MACE-MPA-0 (machine-learned potential) run on Cr3N2 (space group R-3m), -0.8% axial strain in the [1-100] direction finished: strain energy = 0.479 meV atom⁻¹, uniaxial stress σ (positive in tension) = -2.177 GPa
DFT (PBEsol) run on O6SbTeTl (space group P312), (0001)-plane biaxial strain: +2% finished: strain energy = 9.168 meV atom⁻¹, average of the two in-plane principal stresses (tension taken as positive) = 4.363 GPa
DFT (PBEsol) run on CsNbRb2Se3Te (space group Cm), ε = +3% along [010], all other strain components zero finished: strain energy = 2.207 meV atom⁻¹, uniaxial stress σ (positive in tension) = 0.591 GPa
PET-MAD-S 1.6 (machine-learned potential) run on HgLi2Se2SiTe2 (space group Fmm2), [010]–[100] shear strain: +2.4% finished: strain energy = 0.421 meV atom⁻¹, σ_shear = 0.218 GPa
GFN1-xTB (tight binding) run on ordered Si0.5Sn0.25Ge0.25 (space group Cc), ε = +2% along [001], all other strain components zero finished: strain energy = 3.874 meV atom⁻¹, uniaxial stress σ (positive in tension) = 2.482 GPa
optB88-vdW run on InSe (space group C2/m), (100)-plane biaxial strain: -1.5% (remark: doubtful: it relaxed to a cell whose proportions differ from the given one's by over 8%) finished: strain energy = 2.195 meV atom⁻¹, average of the two in-plane principal stresses (tension taken as positive) = -0.816 GPa
DFT (PBEsol) run on GaSb, [001]–[110] shear strain: +1.2% finished: strain energy = 0.417 meV atom⁻¹, σ_shear = 0.429 GPa
r2SCAN meta-GGA run on Al2AsGaP2 (space group I-4m2), +3% axial strain in the [110] direction finished: strain energy = 5.608 meV atom⁻¹, uniaxial stress σ (positive in tension) = 2.941 GPa
MACE-MPA-0 (machine-learned potential) run on Ba2In2O5 (space group Ima2), (001)-plane biaxial strain: -1% finished: strain energy = 1.907 meV atom⁻¹, average of the two in-plane principal stresses (tension taken as positive) = -1.736 GPa
mBEEF run on Ag5Hf (space group P4/mmm), (001)-plane biaxial strain: +2% (remark: doubtful) finished: strain energy = 3.667 meV atom⁻¹
r2SCAN meta-GGA run on ordered Cd0.4Zn0.6S0.4Se0.6 (space group Imm2), +1.5% equibiaxial strain in (001), other strain components zero finished: strain energy = 4.324 meV atom⁻¹, average of the two in-plane principal stresses (tension taken as positive) = 1.893 GPa
PET-OMAD-S (machine-learned potential) run on 15R-SZn (space group R3m), (0001)-plane biaxial strain: +1.6% finished: strain energy = 4.566 meV atom⁻¹, average of the two in-plane principal stresses (tension taken as positive) = 2.344 GPa
N12 run on C40 Si2W, -0.8% axial strain in the [11-20] direction finished: strain energy = 1.072 meV atom⁻¹, uniaxial stress σ (positive in tension) = -2.993 GPa
DFT (PBEsol) run on InSb, (111)-plane biaxial strain: +1.5% finished: strain energy = 4.027 meV atom⁻¹, average of the two in-plane principal stresses (tension taken as positive) = 1.246 GPa
r2SCAN meta-GGA run on OZn, (11-20)-plane biaxial strain: +1.6% finished: strain energy = 3.909 meV atom⁻¹, average of the two in-plane principal stresses (tension taken as positive) = 3.196 GPa
HSE06 hybrid DFT run on Bi2O2Te (space group I4/mmm), +2% axial strain in the [001] direction finished: strain energy = 2.278 meV atom⁻¹, uniaxial stress σ (positive in tension) = 1.756 GPa
DFT (PBEsol) run on RuIn3 (space group P42/mnm), +3.6% shear strain between [001] and [110] finished: strain energy = 6.007 meV atom⁻¹, σ_shear = 2.422 GPa
CHGNet 0.3.0+D3(BJ) (machine-learned potential) run on δ-GaSe (space group P63mc), +2% axial strain in the [11-20] direction finished: strain energy = 1.067 meV atom⁻¹, uniaxial stress σ (positive in tension) = 0.766 GPa
r2SCAN meta-GGA run on Ag4Cl5Na (space group I4/mmm), ε = +1.5% along [001], all other strain components zero finished: strain energy = 0.950 meV atom⁻¹, uniaxial stress σ (positive in tension) = 0.921 GPa
DFT (PBEsol) run on wurtzite AlN (space group P63mc), +3% shear strain between [1-100] and [11-20] finished: strain energy = 3.569 meV atom⁻¹, σ_shear = 3.637 GPa
DFT (PBEsol) run on Cs3K2AuSb2 (space group R-3m), +2.4% biaxial strain in the (0001) plane finished: strain energy = 5.516 meV atom⁻¹, average of the two in-plane principal stresses (tension taken as positive) = 0.880 GPa
DFT (PBEsol) run on monoclinic HfO2, +3% axial strain in the [001] direction finished: strain energy = 6.806 meV atom⁻¹, uniaxial stress σ (positive in tension) = 7.093 GPa
r2SCAN meta-GGA run on ordered InP0.5As0.25Sb0.25 (space group P3m1), (0001)-plane biaxial strain: -3% finished: strain energy = 20.57 meV atom⁻¹, average of the two in-plane principal stresses (tension taken as positive) = -3.992 GPa
r2SCAN meta-GGA run on BaGa (space group R-3m), -1.5% axial strain in the [11-20] direction finished: strain energy = 1.412 meV atom⁻¹, uniaxial stress σ (positive in tension) = -0.751 GPa